First-principles data

r2SCAN predicts that tetragonal PbTiO3 (P4mm, #99) (biaxially strained by +2% in the (100) plane) has an E(ε) − E(0) of 4.163 meV/atom and a ⟨σ∥⟩ (tension positive) of 2.417 GPa.
SevenNet-0 (machine-learned potential) predicts that Mg2CdZnO4 (P-4m2) (+0.5% uniaxial strain along [001]) has an E(ε) − E(0) of 0.050 meV/atom and an axial stress under uniaxial loading (tensile positive) of 0.237 GPa.
r2SCAN gives tetragonal Ga2AlBN4 (P-42m, #111) ([100], [001] shear strain component = +0.75%) an E(ε) − E(0) of 0.347 meV/atom and a τ_shear of 1.494 GPa.
SevenNet-0 (machine-learned potential) gives BaSi2 (P6/mmm) (-3% biaxial strain in the (11-20) plane, other dimensions held) an E(ε) − E(0) of 15.10 meV/atom and a ⟨σ∥⟩ (tension positive) of -3.415 GPa.
PBEsol gives beta-Si3N4 (P63/m) (+2.25% shear strain between [0001] and [11-20]) an E(ε) − E(0) of 1.597 meV/atom and a τ_shear of 2.172 GPa.
r2SCAN predicts that trigonal Hf2N2S (P-3m1, #164) (ε_[0001] = +1.5%, uniaxial) has an E(ε) − E(0) of 2.330 meV/atom and an axial stress under uniaxial loading (tensile positive) of 3.628 GPa.
r2SCAN predicts that monoclinic AlBiO3 (C2/m, #12) ((001) plane strained biaxially by +2%, remaining dimensions unchanged) has an E(ε) − E(0) of 7.828 meV/atom and a ⟨σ∥⟩ (tension positive) of 4.880 GPa.
PET-MAD-S 1.6 (machine-learned potential) predicts that FeSi-type RuSi (P213, #198) (biaxially strained by -1% in the (111) plane) has an E(ε) − E(0) of 2.698 meV/atom and a ⟨σ∥⟩ (tension positive) of -3.323 GPa.
r2SCAN gives orthorhombic AlNbO4 (Cmmm, #65) (ε_[100] = +3%, uniaxial) an E(ε) − E(0) of 16.07 meV/atom and an axial stress under uniaxial loading (tensile positive) of 16.66 GPa.
PBEsol+D3(BJ) gives trigonal BaLuO6I (P312, #149) (biaxially strained by +2% in the (0001) plane) an E(ε) − E(0) of 7.938 meV/atom and a ⟨σ∥⟩ (tension positive) of 4.012 GPa.
rVV10 gives MgZnPb2Br8 (C2/m) (-4.5% uniaxial strain along [010]) an E(ε) − E(0) of 7.500 meV/atom and an axial stress under uniaxial loading (tensile positive) of -1.802 GPa.
MACE-MPA-0 (machine-learned potential) gives LaSc3S4 (Pm-3m) (-0.75% biaxial strain in the (001) plane) an E(ε) − E(0) of 1.578 meV/atom and a ⟨σ∥⟩ (tension positive) of -1.700 GPa.
MACE-MPA-0 (machine-learned potential) gives monoclinic Ca4PCl5 (C2/m, #12) (ε_[100] = +1%, uniaxial) an E(ε) − E(0) of 0.474 meV/atom and an axial stress under uniaxial loading (tensile positive) of 0.520 GPa.
LDA gives rhombohedral In3Ga2P4Sb (R3m, #160) (biaxially strained by +1.6% in the (0001) plane) an E(ε) − E(0) of 5.244 meV/atom and a ⟨σ∥⟩ (tension positive) of 2.072 GPa.
r2SCAN gives tetragonal PtS (P42/mmc, #131) ([001], [100] shear strain component = +2.25%) an E(ε) − E(0) of 0.850 meV/atom and a τ_shear of 0.647 GPa.
PET-OMat-S (machine-learned potential) gives double perovskite Sr2AlTaO6 (Fm-3m) (+1.2% uniaxial strain along [001]) an E(ε) − E(0) of 1.154 meV/atom and an axial stress under uniaxial loading (tensile positive) of 2.479 GPa.
PBEsol predicts that monoclinic Cu2HgGeS2Te2 (C2, #5) ((010) plane strained biaxially by +2%, remaining dimensions unchanged) has an E(ε) − E(0) of 7.647 meV/atom and a ⟨σ∥⟩ (tension positive) of 2.490 GPa.
r2SCAN predicts that monoclinic Mg2Cd2STe3 (Cm, #8) (biaxially strained by -3.6% in the (001) plane) has an E(ε) − E(0) of 14.29 meV/atom and a ⟨σ∥⟩ (tension positive) of -2.037 GPa.
r2SCAN gives hexagonal BaMgPH (P63mc, #186) (biaxially strained by -2% in the (0001) plane) an E(ε) − E(0) of 6.205 meV/atom and a ⟨σ∥⟩ (tension positive) of -2.203 GPa.
PBEsol gives zinc-blende AlAs (F-43m) (+0.5% biaxial strain in the (111) plane) an E(ε) − E(0) of 0.541 meV/atom and a ⟨σ∥⟩ (tension positive) of 0.779 GPa.
r2SCAN+SOC gives ZrHfNbN3 (P3m1) (-2.25% biaxial strain in the (0001) plane) (remark: doubtful) an E(ε) − E(0) of 17.45 meV/atom.
PET-OMat-S (machine-learned potential) predicts that trigonal MgZn5Te6 (P3m1, #156) (biaxially strained by -0.8% in the (10-10) plane) has an E(ε) − E(0) of 0.892 meV/atom and a ⟨σ∥⟩ (tension positive) of -0.587 GPa.
BEEF-vdW predicts that rhombohedral MgCdTe2 (R3m, #160) (uniaxial ε_[0001] = -3%, ε⊥ = 0) has an E(ε) − E(0) of 6.001 meV/atom and an axial stress under uniaxial loading (tensile positive) of -1.684 GPa.
mBEEF predicts that Ruddlesden-Popper Ba2SnO4 (I4/mmm) (+0.5% uniaxial strain along [001]) has an E(ε) − E(0) of 0.125 meV/atom and an axial stress under uniaxial loading (tensile positive) of 0.721 GPa.